Calculated properties

Crystal	Theory	Remark	E_ad at the lower side of the step edge (isolated-atom reference, negative = stable) [eV]
a single Co adatom at an A step (with a square microfacet) of Mg(0001)	r²SCAN+rVV10	this method missed its lab check on metal adatoms; the adatom is metastable, as it's lower once it enters or rearranges the surface	-3.352
single antimony adatom at an A-type step, with its square microfacet, on Pd(111)	r²SCAN+rVV10	not checked against measurements; the slab's magnetism may be an artefact	-5.544